With r2SCAN+rVV10, we obtain for a Nb(110) coating on TiSi(001) (FeB type) (remark: this method failed its lab check) a work of separation of 3.69 J/m², a work of adhesion (at most twice the metal's surface energy) of 3.69 J/m² and a contact angle of 61 degrees.
With r2SCAN+rVV10, we obtain for Pm-3m NdZn(110) on Cm AlGa3N4(010) [wurtzite (11-20)] (remark: this method failed a lab check: work of separation) a work of separation of 1.99 J/m².
With r2SCAN+rVV10, we obtain for a film of CuAl₂(211) on AlSb(110) (remark: this method failed a lab check: work of separation) a work of separation of 1.18 J/m².
With r2SCAN+rVV10, we obtain for I4/mmm Hf3Te2(001) on Cmcm La3TaO7(001) (remark: this method failed a lab check: work of separation) a work of separation of 0.39 J/m².